First-principles data

compound	space group	theory	calculated E<sub>gap</sub> [eV]
Br5 Cl3 Nb2	Cm, no. 8	HSE06+D3(BJ)-ATM	1.8